bare Mo(110) surface, N atom (in H3N2; bonded to 2 H and N, and to Mo of the surface) of the adsorbed product of the step N2H4 → NHNH2* + H* (N2H4 dissociates at a bond to H), θ = 0.89 nm⁻²
functional: PBEsol ΔSCF on r2SCAN+rVV10 geometries
remark: the product may have lower forms
N 1s binding energy (referenced to the Fermi level, calibrated to one measured line): 400.53 eV

diamond-cubic Ge, substitutional cadmium, 1×10²⁰ cm⁻³ of defects in the -2 charge state, neglecting phonon-carrier scattering
functional: HSE06 (partly with r2SCAN force constants) + T-matrix and Boltzmann transport
remark: the same calculation in r2SCAN missed its lab check on dopants that give free carriers
average phonon-defect scattering rate at 0.5 THz: 0.053 ns⁻¹
average phonon-defect scattering rate at 1 THz: 1.1 ns⁻¹
average phonon-defect scattering rate at 1.5 THz: 31 ns⁻¹
average phonon-defect scattering rate at 2 THz: 120 ns⁻¹
average phonon-defect scattering rate at 3 THz: 64 ns⁻¹
average phonon-defect scattering rate at 4 THz: 14 ns⁻¹

first transition state in the aqueous cleavage of the Ge-Ge bond of Ge(SiH3)2(OH)-GeH3 (a cluster model of SiGe) by water, 3 further explicit waters, in pure water, associative path; at this point: Ge-O forms and H transfer
functional: ωB97M-V/SMD//B3LYP-D4
Wiberg bond order (WBO) of the germanium–germanium bond to the leaving group: 0.78
central Ge atomic charge (IAO): 0.52 e
partial charge on the leaving germanium from intrinsic atomic orbital analysis: 0.06 e
Wiberg bond order of the Ge–O bond being formed: 0.52

diamond cubic Si, substitutional silver, charge -1, spin 1, about C3v symmetry, nucleus: Ag with 4 Si at 2.41 to 2.46 Å, part of the defect and with the most spin
functional: DD-PBE0 on HSE06 geometries
remark: transition-metal guests' couplings missed their lab check; the ground state is unsure; the orbital term is left out, and may be large
¹⁰⁷Ag dipolar hyperfine coupling T (A$_{∥}$ = a$_{iso}$ + 2T): 8.03 MHz